Computed values

When the band of the rock of CH3 bonded to C (mixed with the C-C stretch of CH3 bonded to C; the 3rd highest in wavenumber of 8 such; 2 modes per cell) at the reacting site after the step SiH3(NiPr2) → SiH3* + NiPr2* on bare Mo(110) (1.1 nm² cell) is calculated with r2SCAN+rVV10 (remark: not checked against measurements; the product may have lower forms), the IR band intensity per simulation cell (electric field along the surface normal) is 0.1 km/mol.